Computed values

According to LAK on r2SCAN geometries, a Zn atom (neighbours O at 1.93, 1.93, 1.96 and 2.12 Å; nearest metal Zn at 2.94 Å; 3.39 Å from the defect) at an O vacancy (charge +2; the missing O was bonded to 2 In and 1 Zn; nearest metals Zn at 2.0 Å, In at 2.1 Å, In at 2.3 Å, Zn at 2.7 Å and Zn at 3.1 Å) in amorphous InGaZnO$_4$ (remark: such values missed their lab check; a learned potential made the glass; the sign means little, as η is near 1) has a quadrupole coupling C_Q of ⁶⁷Zn of 19.7 MHz and a field-gradient asymmetry η of 0.91.